Crystal	Space group	System	Method	Result	measured
GeO2	Pa-3	-	HSE06	calculated bandgap energy 3.2 eV	GeO2 (rutile, P42/mnm): band gap 4.6 eV
SrB2S4	Cccm	-	r2SCAN	theoretical density 2.87 g/cm3; formation energy with respect to competing phases -18 meV per atom; cohesion energy 4.81 eV per atom	-
Pd2La2O5	P4_2/m, no. 84	N on the O site	the study of a defect (r2SCAN, against HSE06's band edges)	ΔH_f of the defect at E_F = E_VBM + E_g/2 in its most favorable growth limit 3.02 eV	-
Zr8Hf8C12F9	P-3m1, no. 164	-	r2SCAN	formation energy -1.9 eV per atom	-
ordered In1.5Al0.5S3	R3, no. 146	-	DD-r2SCANH with spin-orbit coupling	difference between the lowest direct and fundamental band gaps (E_dir − E_g) in DD-r2SCANH 0.18 eV	-
ThY2SiON4	I4/mcm, no. 140	-	HSEsol	calculated E_g^dir 3.07 eV; bandgap calculated with spin–orbit coupling (SOC) 3.07 eV; theoretical density 7.82 g/cm3; formation energy with respect to competing phases -24 meV per atom	-
CrB2O6	I-42m	-	r2SCAN+rVV10	mean atomic volume 14 Å^3/atom	-
CdSr4Cl10	I4/m, no. 87	-	r2SCAN+rVV10	net magnetization 0.0 μB per atom	-
WIn2O4	P2_12_12_1, no. 19	-	HSE06	calculated bandgap energy 2.7 eV	-
Rb2Na3Lu5O10	R-3m	-	HSE06	calculated E_g^dir 5.25 eV; bandgap calculated with spin–orbit coupling (SOC) 5.21 eV	-
ordered In0.5Al0.5P	I-42d, no. 122	(102) surface	r2SCAN+rVV10	surface energy 1.0 J/m²	-
TiZn2GeO6	R3, no. 146	-	r2SCAN	bulk modulus B 195 GPa	-
K2ZnN4	I4/m, no. 87	-	r2SCAN+rVV10	calculated E_g^dir 1.63 eV	-
GaHg2AgS4	I-42m, no. 121	-	r2SCAN	net magnetization 0.0 μB per atom	-
lead selenite	P2_1/m, no. 11	-	an optimally tuned hybrid with spin-orbit coupling	calculated bandgap energy 4.4 eV	band gap 3.17 eV
Ga2CuAgTe2Se2	C2, no. 5	-	the study of doping limits (r2SCAN+rVV10, against HSE06's band edges)	E_CBM − E_pin for n-type doping 0.57 eV; E_pin(p-type) − E_VBM -0.10 eV; lower of the n-type and p-type doping limits -0.10 eV	-
Hf2Lu3N5	I4/mmm, no. 139	-	r2SCAN	bulk modulus B 225 GPa	-
Tl2CaTe2	R-3m	interstitial H	r2SCAN, against HSE06's band edges	defect donor level below the conduction band edge 1.04 eV; acceptor level above the VBM 0.06 eV; deepest defect transition level, from the nearer of the VBM and CBM 0.06 eV; E_f(H_i⁺, E_F = E_VBM) 1.94 eV	-
Cu4BiAg2O8	I4/mmm, no. 139	(101) surface, slab: large	r2SCAN	E_ads(O) from r2SCAN 3.12 eV; r²SCAN adsorption energy of OOH 3.89 eV; ΔE(O*) − ΔE(OOH*) computed with r2SCAN -0.77 eV	-
Tl3RbCl2F2	R-3m, no. 166	(01-18) surface	r2SCAN+rVV10	surface energy 0.2 J/m²	-
AuAgPt4	C2/m, no. 12	-	r2SCAN	theoretical density 18.83 g/cm3; formation energy with respect to competing phases 24 meV per atom; cohesion energy 4.84 eV per atom; density of states at the Fermi level 1.15 per eV per atom	-
BeAu2O4HF	Cmcm, no. 63	-	r2SCAN+rVV10	theoretical density 7.35 g/cm3; formation energy with respect to competing phases 43 meV per atom; cohesion energy 4.07 eV per atom	-
Sn2AsTe	R3m, no. 160	-	r2SCAN+rVV10	mean atomic volume 30 Å^3/atom	-
V6LuS8	P-3m1, no. 164	-	r2SCAN	formation energy -1.4 eV per atom	-
GaIn13MnMgLiAs16	C2, no. 5	-	r2SCAN+rVV10	modulus of rigidity 26 GPa; modulus of elasticity in tension 67 GPa	-
AlTi2B6	P6/mmm, no. 191	(0001) surface, slab: large	BEEF-vdW, on RPBE's structures	Cl adsorption energy (BEEF-vdW) -2.16 eV; BEEF-vdW-computed energy of adsorption for OH -1.79 eV; ΔE_Cl* − ΔE_OH* (BEEF-vdW) -0.37 eV	-
InNaTe2	I-42d, no. 122	-	r2SCAN+rVV10	calculated E_g^dir 1.77 eV	-
La4PtCu2Si3HCl	R3m	-	r2SCAN	net magnetization 0.0 μB per atom	-
ordered In0.5Al0.5N	Pna2_1, no. 33	-	HSE06	calculated bandgap energy 2.8 eV	In0.5Al0.5N (alloy, wurtzite, P63mc): optical gap 2.56 eV (film, sputtered on sapphire, degenerate n-type 10^20-10^21 cm-3, Burstein-Moss shifted)
SrRhAsF	P4/nmm	-	r2SCAN	theoretical density 6.41 g/cm3; formation energy with respect to competing phases -30 meV per atom; cohesion energy 4.92 eV per atom; density of states at the Fermi level 0.33 per eV per atom	-
ordered SiTe1.25Se0.75	I-4c2, no. 120	-	r2SCAN	formation energy -0.2 eV per atom	-
BaCuSeCl	P4/nmm	(101) surface	r2SCAN	IP 4.2 eV	-